Ag₃Sb₁₁ [Cm, #8] was studied in DFT-HSE06, where its calculated band gap equals 0.92 eV.